Computed values

Ge3 Se8 Sn1 [C2] by BEEF-vdW → mean electron mass 0.33 m_e
Au1 Ba1 Sn1 [P63/mmc], (11-20) surface, 9.4 Å film by rev-vdW-DF2 → density of states within about 0.2 eV of the Fermi level 1.084 states/eV per atom
Ag1 In1 Sr1 Zn2 [C2], substitutional Au impurity at the Ag site, 1 in 5 by r2SCAN → density of states within about 0.4 eV of the Fermi level 0.470 states/eV per atom
Co3 Cu1 Ni1 Ru3 [Pmm2] by PBEsol → density of states within about 0.4 eV of the Fermi level 1.281 states/eV per atom, spin polarisation near the Fermi level -13.14 %, largest spin moment on one atom 1.473 μB, energy of mixing from Ru3Co3Cu2 and Ru3Co3Ni2 in the Pmm2 structure 4.034 meV/atom
Hf2Cu2Ga [P4/mbm], Ge substituting for Ga, 1 in 6 by r2SCAN+SOC (remark: doubtful: it includes the strain energy of another functional's geometry) → substitution energy -0.09 eV
Ga3 Ge2 Pt1 Sr3 [P-62m] by r2SCAN → lowest optical phonon at the zone centre (negative if imaginary) 70.24 cm⁻¹
Co1 H3 Sc1 [Cmcm], neutral vacancy on the Sc sublattice, 40-atom cell by HSE06 → density of states within about 0.4 eV of the Fermi level 0.108 states/eV per atom
Cr1 Ir3 [Pm-3m], substitutional Ni impurity at the Ir site, 8.33% Ni by PBEsol+DMFT → largest lasting moment of a d shell in the paramagnet 1.071 μB, largest instantaneous moment of a d shell 2.280 μB
CdI2-type TiTe2, substitutional Ge impurity at the Te site, 1 in 18 by rVV10 → density of states within about 0.4 eV of the Fermi level 0.563 states/eV per atom
NiCuAl2 [Fm-3m], Fe substituting for Al, 1 in 16 by r2SCAN → substitution energy 1.00 eV
Al2 Pt1 Y1 Zn1 [I4mm] by vdW-DF2 → density of states within about 0.4 eV of the Fermi level 0.507 states/eV per atom
Ba1 Ga1 Pt1 [P4/nmm], (100) surface, 9.3 Å film by HSE12s → density of states within about 0.2 eV of the Fermi level 0.572 states/eV per atom